Computed values

Q: What does HSE06 give for cubic AlIn<sub>3</sub>P<sub>4</sub> in P-43m, #215 (remark: doubtful: it includes the strain energy of another functional's geometry)?
A: The ΔE<sub>mix</sub> vs. F-43m InP and F-43m AlP is 8.449 meV per atom.